First-principles data

Compound; Functional; Separation work [J/m²]; Smallest cross-interface atomic separation [angstrom]; Interfacial dipole [eV]
KI(110) covered by AlInAs2(100) [zincblende (110)]; r2SCAN+rVV10; 0.302; 3.14; 1.40
As2Te3(100) covered by LaSF(001); r2SCAN+rVV10; 0.319; 3.38; 0.349